First-principles data

Within PBEsol ΔSCF on r2SCAN+rVV10 geometries, a surface In atom (bonded to 3 P, and to Cl of the adsorbate; 0.3 Å below the adsorbate-free surface's top heavy atom) beside reacted SiHCl3 (split into Cl2HSi (on P) and Cl (on In)) on InP(110) (clean surface) (adsorption density 0.68 nm⁻²) (remark: its lab check passed, but had no case like this; other products may be lower) is found to have an In 3d5/2 chemical shift referenced to the substrate's own In 3d5/2 line of 0.09 eV.
A surface In atom (bonded to 5 O; 1.5 Å below the adsorbate-free surface's top heavy atom) beside the adsorbed product of the step O-H* + AlCl3 → O-AlCl2* + HCl on OH-terminated bixbyite In₂O₃(111) with a bridging OH density of 3.4 nm⁻² (adsorption density 0.56 nm⁻²) was studied in r2SCAN ΔSCF on r2SCAN+rVV10 geometries (remark: its lab check passed, but had no case like this; the product may have lower forms), where its In 3d5/2 chemical shift referenced to the substrate's own In 3d5/2 line equals 0.52 eV, its In 3d5/2 BE shift from the substrate line (initial-state part only) equals 0.47 eV and its In 3d5/2 final-state shift vs. the substrate line equals 0.05 eV.